DFT results

rhombohedral Pt6Ba2GeAs [R-3m] by DFT (r2SCAN) → imaginary part of the dielectric constant due to interband transitions at 3 eV 13, imaginary part of the dielectric constant due to interband transitions at 5 eV 6.0
tetragonal Al8Co4Mg [I4/mmm] by DFT (r2SCAN) → imaginary part of the dielectric constant due to interband transitions at 0.5 eV 124, imaginary part of the dielectric constant due to interband transitions at 0.75 eV 62, imaginary part of the dielectric constant due to interband transitions at 1 eV 35, imaginary part of the dielectric constant due to interband transitions at 1.25 eV 20, imaginary part of the dielectric constant due to interband transitions at 1.5 eV 14, imaginary part of the dielectric constant due to interband transitions at 2 eV 10
orthorhombic BiSbO3 [Pnnm] by r2SCAN shifted to the HSE06 gap with spin–orbit coupling → long-wavelength refractive index 2.26, ε∞ 5.12, refractive index at 589 nm 2.38, birefringence Δn at long wavelengths 0.178, birefringence value (Δn) at λ = 589 nm 0.228, Abbe coefficient 14
FeAm3O6 [Cmc21] by r2SCAN+U → 3d-projected electron count per Fe site in the occupied bands 5.8, DOS-weighted average of E − E_VBM over occupied Fe 3d states -6.66 eV, 6d-projected electron count per Am site in the occupied bands 1.2, DOS-weighted average of E − E_VBM over occupied Am 6d states -4.81 eV, 5f-projected electron count per Am site in the occupied bands 6.2, DOS-weighted average of E − E_VBM over occupied Am 5f states -1.05 eV
tetragonal PtCoTi2 [P4/mmm] by DFT (r2SCAN) → absorption cross section per unit volume of a small sphere in water from 400 to 700 nm 13 μm²/μm³, absorption cross section per unit volume of a small sphere in water from 700 to 1350 nm 4.6 μm²/μm³
hexagonal Rb2BO3 [P63/mmc] by DFT (r2SCAN) → average partial charge on rubidium by Bader partitioning 0.88 e, average partial charge on boron by Bader partitioning 2.40 e, average partial charge on oxygen by Bader partitioning -1.39 e
tetragonal CuAgAsO4 [I-4] by DFT (r2SCAN) → me* in the ab plane 6.8 m0, electron m* (∥ c) 8.9 m0
hexagonal Fe5Y12C15 [P-62m] by DFT (r2SCAN) → minimum C–C interatomic distance 1.34 Å, nearest-neighbour bond length d(Fe–C) 1.77 Å, nearest-neighbour bond length d(Y–C) 2.39 Å
monoclinic SnCs2S2 [P21/c] by r2SCAN+rVV10 → average partial charge on cesium by Bader partitioning 0.78 e, average partial charge on tin by Bader partitioning 0.81 e, average partial charge on sulfur by Bader partitioning -1.19 e
trigonal LaInP2O8 [P-3] by DFT (r2SCAN) → ΔEf -2.72 eV atom⁻¹
Ca2Ag5Zn5 [Pmmm] by DFT (r2SCAN) → ΔEf -0.23 eV atom⁻¹
Sc2CuZn5 [Cmcm] by DFT (r2SCAN) → DOS at the Fermi level 0.55 per eV per atom
tetragonal Rh2MgSi [P4/mmm] by DFT (r2SCAN) → avg. Bader vol. (Mg) 5.3 Å³, avg. Bader vol. (Rh) 19.9 Å³, avg. Bader vol. (Si) 9.5 Å³
trigonal Mg2AgCs3Cl8 [P-3m1] by r2SCAN+rVV10 → volume 30.9 A^3/atom
tetragonal Al2Cu2IrNiTi2 [P-4m2] by DFT (r2SCAN) → absorption cross section per unit volume of a small sphere in water from 400 to 700 nm 13 μm²/μm³, absorption cross section per unit volume of a small sphere in water from 700 to 1350 nm 4.8 μm²/μm³
orthorhombic InMnLaS3 [Pnma] by DFT (r2SCAN) → electric field gradient Vzz at La 6.42 ×10²¹ V/m², electric field gradient asymmetry η at the lanthanum nucleus 0.72, La quadrupolar coupling magnitude 32.0 MHz, highest nuclear quadrupole resonance frequency of lanthanum 6.48 MHz, electric field gradient Vzz at Mn 4.82 ×10²¹ V/m², electric field gradient asymmetry η at the manganese nucleus 0.68
orthorhombic RuZr2B6 [Pbam] by DFT (r2SCAN) → average partial charge on zirconium by Bader partitioning 1.78 e, average partial charge on ruthenium by Bader partitioning -0.07 e, average partial charge on boron by Bader partitioning -0.58 e
hexagonal Hf3AgCa3F20 [P63/m] by hybrid DFT (HSE06) → largest unsigned sphere-projected magnetic moment among silver sites 0.60 Bohr magnetons
trigonal IrInCaO6 [P-31c] by hybrid DFT (HSE06) → computed band-gap energy 0.00 eV
rhombohedral Nb2CSe2 [R-3m] by r2SCAN+rVV10 → average partial charge on niobium by Bader partitioning 1.66 e, average partial charge on carbon by Bader partitioning -1.89 e, average partial charge on selenium by Bader partitioning -0.71 e
monoclinic CaH4I2O10·4H2O [C2/c] by r2SCAN+rVV10 → avg. Bader vol. (Ca) 11.6 Å³, avg. Bader vol. (H) 1.7 Å³, avg. Bader vol. (I) 8.8 Å³, avg. Bader vol. (O) 15.4 Å³
tetragonal In2ZrY [P4/mmm] by DFT (r2SCAN) → average partial charge on yttrium by Bader partitioning 1.24 e, average partial charge on zirconium by Bader partitioning 0.91 e, average partial charge on indium by Bader partitioning -1.08 e
monoclinic Ga2Au4La3 [C2/m] by DFT (r2SCAN) → imaginary part of the dielectric constant due to interband transitions at 3 eV 7.3, imaginary part of the dielectric constant due to interband transitions at 5 eV 8.4
hexagonal AuTa2C [P63/mmc] by DFT (r2SCAN) → free-carrier plasma frequency 5.51 eV, rms electron group velocity at EF 6.03 ×10⁵ m/s, interconnect figure of merit ρλ 10.3 ×10⁻¹⁶ Ω m², plasma frequency along the direction where it is lowest 5.25 eV, Drude plasma energy (maximum over directions) 5.64 eV, electrical resistivity times electron mean free path (ρ·λ) for transport along the best axis 9.44 ×10⁻¹⁶ Ω m²